Within DFT (LDA), ordered Cu2ZnSi0.5Ge0.5Se4 [Amm2, #38] (remark: doubtful: it includes the strain energy of another functional's geometry) is found to have an alloy formation enthalpy from the I-42m parent compounds Cu2ZnGeSe4 and Cu2ZnSiSe4 of 0.948 meV/atom.